Computed values

## CaScRuH$_6$ [F$\bar{4}$3m]
r²SCAN results
crystal density: 3.82 g/cm^3
ΔE vs. competing phases: 72 meV per atom
cohesive energy (E$_{coh}$): 3.50 eV per atom
density of states at the Fermi level: 0.41 per eV per atom

## Cu2Al2Te3Se [C2]
r2SCAN+rVV10 results
crystal density: 5.23 g/cm^3
ΔE vs. competing phases: 13 meV per atom
cohesive energy (E$_{coh}$): 3.72 eV per atom

## Ge$_3$W$_4$Te$_8$I$_6$ [P312]
r2SCAN+rVV10 results
crystal density: 6.97 g/cm^3
ΔE vs. competing phases: 40 meV per atom
cohesive energy (E$_{coh}$): 3.71 eV per atom

## VCoGa$_2$ [Pnma]
r²SCAN results
crystal density: 7.43 g/cm^3
ΔE vs. competing phases: 197 meV per atom
cohesive energy (E$_{coh}$): 3.88 eV per atom
density of states at the Fermi level: 0.12 per eV per atom

## Cs2DyAg3Te4 [Pnma, No. 62]
r2SCAN+rVV10 results
crystal density: 6.47 g/cm^3
ΔE vs. competing phases: 30 meV per atom

## Cd4Se3S [Pmn21]
r²SCAN results
crystal density: 5.34 g/cm^3
ΔE vs. competing phases: 2 meV per atom
cohesive energy (E$_{coh}$): 2.63 eV per atom

## YTe$_3$ [Cmcm]
r²SCAN results
crystal density: 6.33 g/cm^3
ΔE vs. competing phases: 2 meV per atom
cohesive energy (E$_{coh}$): 3.79 eV per atom
density of states at the Fermi level: 0.20 per eV per atom

## Ni$_4$(SeO$_3$)$_2$ClF$_3$ [Pc]
r²SCAN results
crystal density: 4.85 g/cm^3
ΔE vs. competing phases: 43 meV per atom
cohesive energy (E$_{coh}$): 4.13 eV per atom

## MgHf$_2$CoNi$_2$Sb$_3$ [P3m1]
r²SCAN results
crystal density: 9.24 g/cm^3
ΔE vs. competing phases: 14 meV per atom
cohesive energy (E$_{coh}$): 4.66 eV per atom

## rhombohedral Sb
rev-vdW-DF2 results
crystal density: 6.46 g/cm^3
ΔE vs. competing phases: 0 meV per atom
density of states at the Fermi level: 0.06 per eV per atom
experiment: density = 6.7 g/cm³ (antimony, A7 (arsenic type))

## C14 VBe$_2$ [P6$_3$/mmc]
r²SCAN results
crystal density: 3.94 g/cm^3
cohesive energy (E$_{coh}$): 4.34 eV per atom
density of states at the Fermi level: 0.532 per eV per atom
experiment: density = 3.8 g/cm³ (specific gravity)

## HfTi2GeO8 [I-42m]
r²SCAN results
crystal density: 6.53 g/cm^3
cohesive energy (E$_{coh}$): 6.55 eV per atom

## Sr$_{10}$O(AsO$_4$)$_6$ [P$\bar{6}$]
r²SCAN results
crystal density: 4.40 g/cm^3
ΔE vs. competing phases: 15 meV per atom
cohesive energy (E$_{coh}$): 5.12 eV per atom

## WReO$_4$ [P2$_1$2$_1$2]
r2SCAN+U results
crystal density: 11.22 g/cm^3
ΔE vs. competing phases: 82 meV per atom

## ScWC [F$\bar{4}$3m]
r²SCAN results
crystal density: 9.42 g/cm^3
ΔE vs. competing phases: 257 meV per atom
cohesive energy (E$_{coh}$): 6.76 eV per atom
density of states at the Fermi level: 0.52 per eV per atom

## FeN [F$\bar{4}$3m]
r²SCAN results
crystal density: 5.28 g/cm^3

## BeSiS$_3$ [C222]
r2SCAN+rVV10 results
crystal density: 2.51 g/cm^3
ΔE vs. competing phases: 57 meV per atom
cohesive energy (E$_{coh}$): 4.48 eV per atom

## YZrRh [Pnma]
PBEsol results
crystal density: 7.25 g/cm^3
ΔE vs. competing phases: -22 meV per atom
density of states at the Fermi level: 0.94 per eV per atom

## rhombohedral BaBiO$_3$
r²SCAN results
crystal density: 7.90 g/cm^3
ΔE vs. competing phases: -20 meV per atom
cohesive energy (E$_{coh}$): 4.56 eV per atom
experiment: BaBiO3 (orthorhombic): density = 7.88 g/cm³

## BeAl$_{10}$O$_{16}$ [R3m]
r²SCAN results
crystal density: 3.72 g/cm^3
cohesive energy (E$_{coh}$): 6.41 eV per atom

## SrMg2Sb2 [P-3m1]
r²SCAN results
crystal density: 4.15 g/cm^3
ΔE vs. competing phases: -119 meV per atom
cohesive energy (E$_{coh}$): 3.00 eV per atom
experiment: density = 4.2 g/cm³ (Al2CaSi2 type, X-ray density)

## VRe$_4$N$_3$ [P6$_3$/mmc]
r²SCAN results
crystal density: 16.14 g/cm^3
cohesive energy (E$_{coh}$): 6.54 eV per atom
density of states at the Fermi level: 0.28 per eV per atom

## ZnHf$_4$Se$_8$ [F$\bar{4}$3m]
r2SCAN+rVV10 results
crystal density: 7.54 g/cm^3
ΔE vs. competing phases: 34 meV per atom
cohesive energy (E$_{coh}$): 5.25 eV per atom
density of states at the Fermi level: 0.42 per eV per atom

## Zr8Al4C11 [R-3m]
r²SCAN results
crystal density: 5.57 g/cm^3
ΔE vs. competing phases: 24 meV per atom
cohesive energy (E$_{coh}$): 7.01 eV per atom
density of states at the Fermi level: 0.13 per eV per atom